Crystal & Space group & Method & Remark & Top optical phonon [cm-1] \\
\hline
TiSiC2 & R3m & GGA-PBE & without LO-TO splitting & 736 \\